Task: estimate the r²SCAN result for an In atom (neighbours O at 2.12, 2.12, 2.27, 2.40 and 2.46 Å; H at 1.75 Å; nearest metal In at 3.23 Å; 1.75 Å from the defect) at an O vacancy holding one H (charge -1; as H on metal; the missing O was bonded to 2 In and 1 Ga; nearest metals Ga at 1.5 Å, In at 1.8 Å, In at 2.3 Å, Zn at 3.1 Å and Zn at 3.2 Å) in a-InGaZnO4 cooled at a rate of 3 × 10¹² K/s (remark: such values missed their lab check, which had only other elements; a learned potential made the glass; it may ionize in a larger cell; metals trap two of the electrons, and in HSE06 such forms are almost never as stable as charge +1).
Answer: quadrupole coupling C_Q of ¹¹⁵In -239 MHz and field-gradient asymmetry η 0.09